Computed values

compound  symmetry  case  functional  remark  result
monoclinic Dy10TiSi9O34  Cm  (001) surface plane  DFT (r2SCAN)  may be polar  surface energy γ 1.50 J m-2
tetragonal WNi13Pd2Al4  P4/m  -  DFT (r2SCAN)  the magnetic order is undecided  maximum local moment m_max 0.24 Bohr magnetons; magnetization 0.07 T; absolute DOS spin polarization at EF 69 %; energy gain of the FM state over the most stable alternative spin configuration 3 meV per magnetic atom
CaY2Sb2Te  I4/mmm  -  r2SCAN+rVV10  -  enthalpy of formation -1.54 eV per atom
TiTaOs2  Fm-3m  -  DFT (r2SCAN)  -  enthalpy of formation -0.57 eV per atom